First-principles data

LAK run on C2Si3 (Imma) finished: density of states within about 0.2 eV of the Fermi level = 0.177 states/eV per atom
LDA run on C4H3Cl2NS (P21/c, No. 14) finished: hole mass (harmonic mean over directions) = 2.638 m_e
LAK run on CoBi2O6 (P-31m, No. 162) finished: calculated band gap = 0.00 eV
HSE06 run on Ba4Ni (Pm-3m) finished: Poisson's ratio (Hill average) = 0.237, longitudinal speed of sound in a polycrystal = 2.492 km/s, transverse speed of sound in a polycrystal = 1.463 km/s, elastic Debye temperature = 129.4 K